Zr6RuBi2 (space group P31m), Sc substituting for Zr (13-fold site), 1 in 18 by r²SCAN => lattice parameter a 7.993 Å, lattice parameter c 3.708 Å, ⟨d$_{NN}$⟩ (dopant site, 13-fold coordination) 3.309 Å, volumetric strain based on volume per atom 0.314 %
Al$_3$GaInSb$_5$ (space group #1), substitutional arsenic impurity at the antimony site (As$_{\mathrm{Sb}}$) (next to 2 Al and 2 In), 1 out of 15 by r²SCAN => lattice parameter a 4.393 Å, cell parameter along the b axis 6.213 Å, lattice parameter c 11.62 Å, ⟨d$_{NN}$⟩ (dopant site, 4-fold coordination) 2.576 Å, volumetric strain based on volume per atom -1.516 %